* (100) CeOsSi3 surface (I4mm), 6.2 Å film: HSE06 computed band gap 0.00 eV
* (001) Ru2Ni surface (Cmcm), 8.4 Å film: HSE06 computed band gap 0.00 eV
* K2Li3Br5 (C2/m), (010) surface, 4.2 Å film: HISS computed band gap 6.15 eV
* V2Sn3S10 (C2/m), two-dimensional crystal, 2 layers: r²SCAN+D3(BJ) computed band gap 0.18 eV